Calculated properties

## ferroelectric LiNbO3 (R3c), Mn on Li's site
DD-RSH-CAM results
d_NN(Mn–O) at q = +3: 1.89 Å
off-centre displacement of the Mn atom at charge +3: 0.27 Å
d_NN(Mn–O) at q = +2: 1.94 Å
off-centre displacement of the Mn atom at charge +2: 0.17 Å
d_NN(Mn–O) at q = +1: 2.10 Å
off-centre displacement of the Mn atom at charge +1: 0.05 Å

## Aurivillius-phase SrBi₂Ta₂O₉ (Cmc2₁), Mn interstitial
DFT-r2SCAN results
d_NN(Mn–O) at q = +7: 1.60 Å
d_NN(Mn–O) at q = +6: 1.62 Å
d_NN(Mn–O) at q = +5: 1.67 Å
d_NN(Mn–O) at q = +4: 1.78 Å
d_NN(Mn–O) at q = +3: 1.87 Å
d_NN(Mn–O) at q = +2: 1.86 Å